{"formula": "In2AsP", "sg": "P4/mmm", "case": "+1.5% shear strain between [001] and [110]", "xc": "rVV10", "N(E) within ~0.2 eV of EF [states/eV per atom]": 0.630}
{"formula": "MnFe2Co2", "sg": "Fmm2", "case": "+2.25% shear strain between [010] and [001]", "xc": "DFT-PBEsol", "N(E) within ~0.2 eV of EF [states/eV per atom]": 1.254, "electron spin polarization in an energy window around EF [%]": -4.91, "maximum spin magnetic moment on a single atom [μB]": 2.574, "strain energy per atom [meV atom⁻¹]": 0.896, "shear stress τ [GPa]": 1.145}
{"formula": "cubic CmO2", "sg": "Fm-3m", "case": "(111)-plane biaxial strain: -1.5%, cell clamped out of plane", "xc": "PBEsol+U", "remark": "doubtful", "N(E) within ~0.2 eV of EF [states/eV per atom]": 0.538, "mean carrier speed at the Fermi energy [10⁵ m/s]": 2.223, "electron spin polarization in an energy window around EF [%]": 100}
{"formula": "orthorhombic TaMoAsP", "sg": "Imm2", "xc": "DFT-r2SCAN", "N(E) within ~0.2 eV of EF [states/eV per atom]": 0.357, "mean carrier speed at the Fermi energy [10⁵ m/s]": 5.045}